Computed values

Task: estimate the transition-state theory on rev-vdW-DF2//r²SCAN+rVV10 result for MoO2Cl2 adsorbed on a full inhibitor layer of (dimethylamino)trimethylsilane (bound by SiMe3(NMe2) → SiC5H14N* + ½ H2; 1.9 per nm²) on bare Ru(0001) (1.57 nm² cell, gas at 10 Pa) (remark: not checked against measurements; it binds more strongly between the inhibitors; with estimated vibrations).
Answer: log10 of the equilibrium fractional coverage by the intact molecule, ignoring reactions (400 °C) -8.7

Task: estimate the transition-state theory on ωB97M-V//r²SCAN+rVV10 result for tetrakis(ethylmethylamido)hafnium adsorbed on a full inhibitor layer of trimethoxy(propyl)silane (bound by Si(nPr)(OMe)3 + H* → SiC5H13O2* + CH4O; 2.5 per nm²), less one molecule per cell, on amorphous HfO2 with 6.7×10¹⁴ OH/cm² (surface cell area 1.19 nm², p = 10 Pa) (remark: not checked against measurements; crowded by its periodic images; one patch of a glass that a learned potential made; with estimated vibrations).
Answer: log10 of the equilibrium fractional coverage by the intact molecule, ignoring reactions (250 °C) -6.8

Q: What does transition-state theory on rev-vdW-DF2//r²SCAN+rVV10 give for tetrakis(dimethylamido)hafnium adsorbed on a full inhibitor layer of iodoethane (bound by EtI → C2H5* + I*; 2.7 per nm²), less one molecule per cell, on clean (111) surface of copper (surface cell area 1.48 nm², p = 10 Pa) (remark: not checked against measurements; with estimated vibrations)?
A: The log10 of the equilibrium fractional coverage by the intact molecule, ignoring reactions (250 °C) is -7.3.

Task: estimate the transition-state theory on r²SCAN+rVV10 result for bis(2,4-dimethylpentadienyl)ruthenium adsorbed on amorphous SiO2 with 4.1×10¹⁴ OH/cm² (surface cell area 1.45 nm², p = 10 Pa) (remark: not checked against measurements; one patch of a glass that a learned potential made; the slab has a lower form).
Answer: log10 of the equilibrium fractional coverage by the intact molecule, ignoring reactions (250 °C) -2.8

Task: estimate the transition-state theory on ωB97M-V//r²SCAN+rVV10 result for (2,4-dimethylpentadienyl)(ethylcyclopentadienyl)ruthenium adsorbed on a full inhibitor layer of acetic acid (bound by AcOH + NH2* → C2H3O2* + NH3; 4.3 per nm²) on amorphous Si3N4 with 4.3 NH2 and 4.3 NH per nm² (1.16 nm² cell, gas at 10 Pa) (remark: not checked against measurements; one patch of a glass that a learned potential made; the slab has a lower form; with estimated vibrations).
Answer: log10 of the equilibrium fractional coverage by the intact molecule, ignoring reactions (250 °C) -5.2

Task: estimate the transition-state theory on HSE06-D3(BJ)//r²SCAN+rVV10 result for H2O adsorbed on a full inhibitor layer of 3-hexyne (bound by hexyne + H* → C6H11*; 2.7 per nm²) on amorphous TiO2 with 4.1 OH per nm² (1.46 nm² cell, gas at 10 Pa) (remark: r2SCAN+rVV10 missed its lab check on layers' densities and losses; one patch of a glass that a learned potential made).
Answer: log10 of the equilibrium fractional coverage by the intact molecule, ignoring reactions (250 °C) -5.0

Task: estimate the transition-state theory on r²SCAN+rVV10 result for dimethylbis(methylcyclopentadienyl)hafnium adsorbed on bare W(110) (1.13 nm² cell, gas at 10 Pa) (remark: crowded by its periodic images; the adsorbed molecule has a nearly broken bond).
Answer: log10 of the equilibrium fractional coverage by the intact molecule, ignoring reactions (250 °C) 0.0

Q: What does transition-state theory on rev-vdW-DF2//r²SCAN+rVV10 give for tetrakis(dimethylamido)hafnium adsorbed on disordered RuO2 layer on Ru(0001), with 3.8 OH per nm² (a model of ruthenium's native oxide) (surface cell area 1.57 nm², p = 10 Pa) (remark: not checked against measurements; a structure isn't fully relaxed; includes a change of the surface's moments; includes a rearrangement of the surface; its electronic state is in doubt; one patch of a glass that a learned potential made)?
A: The log10 of the equilibrium fractional coverage by the intact molecule, ignoring reactions (250 °C) is 0.0.

Task: estimate the transition-state theory on rev-vdW-DF2//r²SCAN+rVV10 result for tricarbonyl(1,3-cyclohexadiene)ruthenium adsorbed on bare TiN(100) surface (surface cell area 1.16 nm², p = 10 Pa) (remark: not checked against measurements).
Answer: log10 of the equilibrium fractional coverage by the intact molecule, ignoring reactions (250 °C) -6.1

Q: What does transition-state theory on rev-vdW-DF2//r²SCAN+rVV10 give for tricarbonyl(trimethylenemethane)ruthenium adsorbed on a full inhibitor layer of butylphosphonic acid (bound by BuPO3H2 → PC4H10O3* + H*; 3.8 per nm²) on clean C54-TiSi2(001) (surface cell area 1.57 nm², p = 10 Pa) (remark: not checked against measurements; the slab has a lower form; with estimated vibrations)?
A: The log10 of the equilibrium fractional coverage by the intact molecule, ignoring reactions (250 °C) is -8.5.

Q: What does transition-state theory on rev-vdW-DF2//r²SCAN+rVV10 give for MoO2Cl2 adsorbed on a full inhibitor layer of chlorotrimethylsilane (bound by SiMe3Cl + H* → SiC3H9* + HCl; 2.7 per nm²) on amorphous Al2O3 with 7.2×10¹⁴ OH/cm² (surface cell area 1.11 nm², p = 10 Pa) (remark: not checked against measurements; one patch of a glass that a learned potential made; the slab has a lower form; with estimated vibrations)?
A: The log10 of the equilibrium fractional coverage by the intact molecule, ignoring reactions (400 °C) is -10.8.

Q: What does transition-state theory on optB88-vdW//r²SCAN+rVV10 give for aniline adsorbed on OH-terminated a-WO3 (4.1 OH/nm²) as a model for tungsten native oxide (surface cell area 1.46 nm², p = 10 Pa) (remark: not checked against measurements; one patch of a glass that a learned potential made)?
A: The log10 of the equilibrium fractional coverage by the intact molecule, ignoring reactions (250 °C) is -2.9.

Task: estimate the transition-state theory on r²SCAN+rVV10 result for H2O adsorbed on a full inhibitor layer of butanal (bound by butanal + H* → C4H9O*; 3.0 per nm²) on hydroxylated m-ZrO2(-111) with 4.5 × 10¹⁴ bridging OH/cm² (surface cell area 1.33 nm², p = 10 Pa) (remark: this method missed its lab check on layers' densities and losses).
Answer: log10 of the equilibrium fractional coverage by the intact molecule, ignoring reactions (250 °C) -0.5

Q: What does transition-state theory on rev-vdW-DF2//r²SCAN+rVV10 give for MoO2Cl2 adsorbed on amorphous MoO3 surface bearing 4.1 OH groups per square nanometer, a model of the native oxide on Mo metal (surface cell area 1.46 nm², p = 10 Pa) (remark: not checked against measurements; one patch of a glass that a learned potential made)?
A: The log10 of the equilibrium fractional coverage by the intact molecule, ignoring reactions (250 °C) is -7.2.

Q: What does transition-state theory on r²SCAN+rVV10 give for butanethiol adsorbed on (0001) surface of wurtzite CoO bearing 5.7 bridging OH groups per square nanometre, representing cobalt native oxide (surface cell area 1.40 nm², p = 10 Pa) (remark: not checked against measurements; includes a rearrangement of the surface)?
A: The log10 of the equilibrium fractional coverage by the intact molecule, ignoring reactions (250 °C) is -3.1.

Task: estimate the transition-state theory on optB88-vdW//r²SCAN+rVV10 result for Si2H6 adsorbed on Si0.5Ge0.5(100)-2×1 surface with one hydrogen atom bonded to each end of every dimer (surface cell area 1.22 nm², p = 10 Pa) (remark: not checked against measurements; one random arrangement of the alloy).
Answer: log10 of the equilibrium fractional coverage by the intact molecule, ignoring reactions (250 °C) -7.7

Task: estimate the transition-state theory on rev-vdW-DF2//r²SCAN+rVV10 result for Mo(CO)6 adsorbed on a full inhibitor layer of HCOOH (bound by HCOOH → CHO2* + ½ H2; 7.2 per nm²) on clean (110) surface of molybdenum (surface cell area 1.54 nm², p = 10 Pa) (remark: not checked against measurements; with estimated vibrations).
Answer: log10 of the equilibrium fractional coverage by the intact molecule, ignoring reactions (250 °C) -10.4

Q: What does transition-state theory on HSE06-D3(BJ)//r²SCAN+rVV10 give for Ge2H6 adsorbed on clean p(2×2)-reconstructed Si(100) surface with asymmetric dimers (surface cell area 1.18 nm², p = 10 Pa) (remark: not checked against measurements)?
A: The log10 of the equilibrium fractional coverage by the intact molecule, ignoring reactions (250 °C) is -3.8.

Q: What does transition-state theory on rev-vdW-DF2//r²SCAN+rVV10 give for MoCl5 adsorbed on a full inhibitor layer of acetylacetone (enol) (bound by Hacac + OH* → C5H7O2* + H2O; 3.1 per nm²), less one molecule per cell, on amorphous Ta2O5 with 4.7×10¹⁴ OH/cm² (surface cell area 1.27 nm², p = 10 Pa) (remark: not checked against measurements; one patch of a glass that a learned potential made; the slab has a lower form; with estimated vibrations)?
A: The log10 of the equilibrium fractional coverage by the intact molecule, ignoring reactions (400 °C) is -4.1.